Simulation summary

Task: estimate the optB88-vdW//rev-vdW-DF2 result for the reaction TaCl5(g) + 9 SiH3Cl(g) → TaSi2(s) + 7 SiH2Cl2(g) + 13/2 H2(g) (remark: this method missed its lab check, putting depositions too far uphill).
Answer: reaction energy without zero-point or thermal corrections -1.51 eV, ΔG_rxn (200 °C, each gas at 1 bar) -3.25 eV, ΔG_rxn (300 °C, each gas at 1 bar) -3.58 eV and ΔG_rxn (400 °C, each gas at 1 bar) -3.92 eV

Q: What does ωB97M-V/SMD//B3LYP-D4 give for the first intermediate in the aqueous cleavage of the Si-N bond of Si(NH2)3-NHSiH3 (a cluster model of silicon nitride) by OH⁻ with N(CH3)4⁺ (3 further explicit waters, etchant at 1 mol/L, its parts already together, associative path; at this point: adduct)?
A: The Wiberg bond order between the central Si and the leaving N is 0.70, the IAO-derived charge of the silicon center is 1.70 e, the charge of the departing N atom in the intrinsic atomic orbital basis is -1.17 e and the new-bond Si–O Wiberg index is 0.50.

Q: What does r2SCAN+rVV10 give for OH adsorbed on β-Si3N4(0001) with 6.0 OH and 6.0 NH per nm² (coverage 0.67 per nm², intact) (remark: not checked against measurements; a self-trapped state could be lower; the gap nearly closes, so it's sensitive to the cell and method; the surface is metastable, as it has a lower form; at best metastable, as a reacted form is lower in r2SCAN+rVV10)?
A: The binding energy to the surface (negative if bound) is -1.04 eV.

Q: What does DFT (LDA) give for perovskite-structured SrZrO3 ((001) film at +3% biaxial strain, space group Pnma, pseudocubic axes a ≤ b) (remark: the same calculation in r2SCAN+rVV10 missed its lab check; r2SCAN+rVV10 missed a lab check of how strain shifts anatase's soft mode)?
A: The soft-mode frequency ω_s in the a direction is 106 cm⁻¹, the soft-mode frequency (E ∥ b) is 106 cm⁻¹, the frequency of the soft mode polarized along c is 120 cm⁻¹, the soft-mode fraction of the ionic dielectric constant along a is 0.46, the soft-mode fraction of the ionic dielectric constant along b is 0.46 and the relative weight of the soft mode in the phonon part of the permittivity (E ∥ c) is 0.38.

Task: estimate the DFT-HSE06 result for interstitial H near the interface of amorphous HfO2 on amorphous In2O3 (5.4 Å into the amorphous HfO2 from interface 2, bonded to 1 O at charge +1, bonded to 2 Hf at charge -1) (remark: one site in one model; one charge is only metastable; this method missed its lab check).
Answer: ε(+1/0) − E_VBM, a-In2O3 5.58 eV, E_CBM(a-In2O3) − ε(+1/0) -3.55 eV, ε(+1/0) − E_VBM, a-HfO2 5.62 eV, E_CBM(a-HfO2) − ε(+1/0) -0.06 eV, ε(+1/-1) − E_VBM, a-In2O3 3.45 eV and E_CBM(a-In2O3) − ε(+1/-1) -1.41 eV

Task: estimate the RPBE on r2SCAN geometries result for Au at the Ti position (Au_{Ti}) in dititanium nitride (P4_2/mnm) (remark: not checked against measurements).
Answer: dissolution energy of Au with elemental bulk Au and Ti as reference states 3.78 eV

Task: estimate the rev-vdW-DF2 result for solid Al2(C12H27O4Si)2(Me)4 (C12H27O4Si has SMILES CC(C)(C)O[Si]([O-])(OC(C)(C)C)OC(C)(C)C) (molecular crystal, space group Pnn2, 2 formula units per primitive cell).
Answer: ρ 1.108 g/cm3, minimum lattice parameter, min(a, b, c) 9.214 Å, median of the three unit-cell edge lengths 14.345 Å and longest lattice parameter 14.528 Å

Task: estimate the DFT-r2SCAN result for an O atom (bonded to 1 In, 1 Ga and 2 Zn; 3.69 Å from the defect) at interstitial H (charge -1; as a hydroxyl; nearest metals Zn at 2.3 Å, In at 2.6 Å, Ga at 2.7 Å, In at 2.8 Å and Ga at 2.8 Å) in amorphous In-Ga-Zn oxide (In:Ga:Zn = 1:1:4) (remark: such values missed their lab check; a learned potential made the glass; it may ionize in a larger cell; metals trap two of the electrons, and in HSE06 such forms are almost never as stable as charge +1).
Answer: electric quadrupole coupling constant C_Q of the O-17 nucleus -1.80 MHz and quadrupolar asymmetry 0.57

Q: What does unimolecular rate theory on PBE0-D3(BJ) give for gaseous NbH3Cp2 (10 Pa in 100 Pa of N2) (remark: the same calculation in ωB97M-V missed its lab check on main-group rates; the fastest channel needs a change of spin, so may be far slower)?
A: The log10 of an upper bound on the summed rates of all one-step unimolecular decomposition channels in s⁻¹ at 100 °C is 4.4, the log10 of an upper bound on the summed rates of all one-step unimolecular decomposition channels in s⁻¹ at 200 °C is 5.9, the log10 of an upper bound on the summed rates of all one-step unimolecular decomposition channels in s⁻¹ at 300 °C is 6.5 and the log10 of an upper bound on the summed rates of all one-step unimolecular decomposition channels in s⁻¹ at 400 °C is 6.7.

Q: What does ωB97M-V//ωB97X-D3(BJ) give for gaseous ZnBr (name: zinc monobromide)?
A: The cation relaxation energy (E_relaxed − E_neutral geometry) is -0.11 eV and the negative-ion energy change on relaxing from the neutral's geometry is -0.26 eV.

Q: What does PBE0-D3(BJ)//ωB97X-D3(BJ) give for the gas-phase dissociative ionization e⁻ + GaH(NMe2)2 → GaH(NMe2) + NMe2⁺ + 2 e⁻ (remark: not checked against measurements; a ground state's spin is unsure; the ion is taken intact, though it has a lower isomer)?
A: The thermodynamic threshold energy at 0 K is 11.73 eV.

Q: What does transition-state theory on r2SCAN+rVV10 give for bis(ethylcyclopentadienyl)ruthenium adsorbed on a full inhibitor layer of butylamine (bound by BuNH2 → C4H10N* + ½ H2; 5.6 per nm²) on bare TiN(100) (1.78 nm² cell, gas at 10 Pa) (remark: not checked against measurements; its electronic state is in doubt; with estimated vibrations)?
A: The log10(equilibrium coverage) of the molecularly adsorbed species at 250 °C, as a fraction of sites and with reactions neglected is -10.6.

Task: estimate the B2GP-PLYP-D3(BJ)//ωB97X-D3(BJ) result for the gas-phase dissociation BCl2(dmae) → BCl2 + dmae (dmae: 2-dimethylaminoethoxo) (remark: not checked against measurements).
Answer: BDE(0 K) 6.41 eV

Q: What does r2SCAN ΔSCF on r2SCAN+rVV10 geometries give for a Si atom (bonded to 2 H and 2 I, and to O of the surface) of intact adsorbed SiH2I2 on (2×2)-O/Ru(0001) (0.25 ML, hcp hollow) (coverage 0.99 per nm²) (remark: not checked against measurements; at best metastable, as a reacted form is lower)?
A: The binding-energy shift ΔE_B of the Si 2p3/2 level from that of Si bound to 2 H and 2 I in gaseous SiH2I2 after addition of the adsorbate-free surface's work function φ is -2.24 eV, the Si 2p3/2 initial-state CLS (vs. Si bonded to 2 H and 2 I in gas-phase SiH2I2, adsorbate-free surface work function added) is 0.04 eV and the final-state (screening) part of the Si 2p3/2 shift (relative to Si bonded to 2 H and 2 I in gaseous SiH2I2, after adding the adsorbate-free surface's work function) is -2.28 eV.

Q: What does r2SCAN+rVV10 give for an unsupported 8-cation-layer Hf0.5Zr0.5O2 (-101) slab cleaved from the monoclinic P21/c phase (Hf and Zr in alternate planes, with 3 × (O added as a peroxide) on each face per 35 Å² cell) (remark: not checked against measurements)?
A: The distance between cation planes 1 and 2, counting inward from the surface (average of top and bottom faces) is 2.057 Å, the distance between cation planes 2 and 3, counting inward from the surface (average of top and bottom faces) is 1.988 Å, the distance between cation planes 3 and 4, counting inward from the surface (average of top and bottom faces) is 1.982 Å and the distance between cation planes 4 and 5, counting inward from the surface (average of top and bottom faces) is 1.979 Å.

Task: estimate the r2SCAN+rVV10 result for the reaction P=O + H2O → P(OH)-OH of one molecule with one P=O bond in amorphous Si28B6P4O75 (BPSG, 3 B : 2 P : 14 Si) (at one 1.46 Å bond picked for a low product, with the attacked P bonded to 4 O, and the double bond's O to 1 P, before the molecule comes) (remark: the glass is a bond-switching model).
Answer: net charge on the attacked P by Bader partitioning 3.76 e and QTAIM charge of the double-bond oxygen atom -1.47 e